DFT results

Q: What does LAK on r2SCAN geometries give for a Ga atom (neighbours O at 1.83, 1.86 and 1.90 Å; H at 1.58 Å; nearest metal Ga at 3.10 Å; 1.58 Å from the defect) at an O vacancy holding two H (charge +2; as one H on metal and a hydroxyl; the missing O was bonded to 2 Ga and 2 Zn; nearest metals Ga at 1.7 Å, Ga at 2.3 Å, Zn at 2.4 Å, Zn at 2.5 Å and Ga at 3.5 Å) in amorphous ternary oxide containing gallium and zinc in a mole ratio of 2 to 1 (remark: such values missed their lab check; a learned potential made the glass; the sign means little, as η is near 1)?
A: The gallium-71 quadrupolar coupling C_Q is 21.7 MHz and the asymmetry parameter η of the electric field gradient tensor is 0.90.

Q: What does LAK on r2SCAN geometries give for a Ga atom (bonded to 4 O; 2.69 Å from the defect) at interstitial H (charge -1; as a hydroxyl; nearest metals Ga at 2.4 Å, Ga at 2.7 Å, In at 2.8 Å, In at 3.0 Å and Ga at 3.1 Å) in amorphous In-Ga-Zn oxide (In:Ga:Zn = 1:4:1) (remark: such values missed their lab check; a learned potential made the glass; metals trap two of the electrons, and in HSE06 such forms are almost never as stable as charge +1)?
A: The gallium-71 quadrupolar coupling C_Q is -17.7 MHz.

Task: estimate the HSE06 on r2SCAN geometries result for a Ga atom (bonded to 4 O; 3.55 Å from the defect) at an O vacancy (charge 0; the missing O was bonded to 3 Ga; nearest metals Ga at 1.4 Å, Ga at 1.7 Å, Ga at 2.5 Å, Ga at 3.3 Å and Ga at 3.4 Å) in amorphous Ga2O3 (remark: such values missed their lab check; a learned potential made the glass).
Answer: gallium-71 quadrupolar coupling C_Q 16.6 MHz

Q: What does LAK on r2SCAN geometries give for a Ga atom (bonded to 6 O; 3.85 Å from the defect) at an O vacancy holding one H (charge -1; as H on metal; the missing O was bonded to 2 In and 1 Ga; nearest metals In at 1.6 Å, Ga at 1.8 Å, In at 2.5 Å, Ga at 3.1 Å and Ga at 3.3 Å) in amorphous ternary oxide containing indium and gallium in a mole ratio of 1 to 2 (remark: such values missed their lab check; a learned potential made the glass; metals trap two of the electrons, and in HSE06 such forms are almost never as stable as charge +1)?
A: The gallium-71 quadrupolar coupling C_Q is 15.8 MHz.

Task: estimate the LAK on r2SCAN geometries result for a Ga atom (bonded to 4 O; 3.00 Å from the defect) (the higher in coupling of 2 such) at interstitial H (charge -1; as a hydroxyl; nearest metals Zn at 2.2 Å, Zn at 2.4 Å, Ga at 2.5 Å, Ga at 3.0 Å and Ga at 3.0 Å) in amorphous Ga-Zn oxide (Ga:Zn = 1:1) (remark: such values missed their lab check; a learned potential made the glass; metals trap two of the electrons; includes a lasting rearrangement of the glass).
Answer: gallium-71 quadrupolar coupling C_Q 16.8 MHz

Q: What does LAK on r2SCAN geometries give for a Ga atom (bonded to 6 O; 2.61 Å from the defect) at interstitial H (charge -1; as H on metal; nearest metals Ga at 1.6 Å, Ga at 2.3 Å, Ga at 2.6 Å, Ga at 3.0 Å and Ga at 3.2 Å) in amorphous ternary oxide containing gallium and zinc in a mole ratio of 5 to 1 (remark: such values missed their lab check; a learned potential made the glass; usually not the lowest form at this charge)?
A: The gallium-71 quadrupolar coupling C_Q is 16.4 MHz.

Task: estimate the LAK on r2SCAN geometries result for a Ga atom (neighbours O at 1.87, 1.87 and 1.95 Å; H at 1.61 and 2.00 Å; nearest metal Zn at 3.17 Å; 1.61 Å from the defect) at an O vacancy holding two H (charge 0; as two H on metals; the missing O was bonded to 1 In, 1 Ga and 1 Zn; nearest metals Ga at 1.8 Å, Zn at 1.9 Å, In at 2.2 Å, Ga at 3.2 Å and Ga at 3.5 Å) in amorphous In-Ga-Zn-O (In:Ga:Zn = 3:2:1) (remark: such values missed their lab check; a learned potential made the glass).
Answer: gallium-71 quadrupolar coupling C_Q -17.6 MHz and asymmetry parameter η of the electric field gradient tensor 0.32

Task: estimate the HSE06 on r2SCAN geometries result for a Ga atom (bonded to 5 O; 3.90 Å from the defect) at an O vacancy holding one H (charge -1; as H on metal; the missing O was bonded to 3 Ga; nearest metals Ga at 1.9 Å, Ga at 2.1 Å, Ga at 2.2 Å, Ga at 3.2 Å and Ga at 3.3 Å) in amorphous ternary oxide containing indium and gallium in a mole ratio of 1 to 5 (remark: such values missed their lab check; a learned potential made the glass; metals trap two of the electrons, and in HSE06 such forms are almost never as stable as charge +1).
Answer: gallium-71 quadrupolar coupling C_Q 13.4 MHz

Task: estimate the LAK on r2SCAN geometries result for a Ga atom (bonded to 4 O; 3.49 Å from the defect) at an O vacancy holding two H (charge +2; as one H on metal and a hydroxyl; the missing O was bonded to 2 In, 1 Ga and 1 Zn; nearest metals Zn at 2.0 Å, In at 2.2 Å, In at 2.3 Å, Ga at 2.5 Å and In at 3.4 Å) in amorphous In-Ga-Zn-O (In:Ga:Zn = 1:2:1) (remark: such values missed their lab check; a learned potential made the glass).
Answer: gallium-71 quadrupolar coupling C_Q 5.8 MHz

Q: What does HSE06 on r2SCAN geometries give for a Ga atom (with a share of the trapped electrons; neighbours O at 1.91, 1.93 and 1.98 Å; nearest metal Zn at 2.46 Å; 1.99 Å from the defect) at an O vacancy holding one H (charge -1; as H on metal; the missing O was bonded to 1 In, 2 Ga and 1 Zn; nearest metals Zn at 1.6 Å, Ga at 2.0 Å, Ga at 2.1 Å, In at 2.5 Å and Ga at 2.9 Å) in amorphous In-Ga-Zn-O (In:Ga:Zn = 2:3:1) (remark: such values missed their lab check; a learned potential made the glass; it may ionize in a larger cell; metals trap two of the electrons, and in HSE06 such forms are almost never as stable as charge +1)?
A: The gallium-71 quadrupolar coupling C_Q is -28.3 MHz and the asymmetry parameter η of the electric field gradient tensor is 0.38.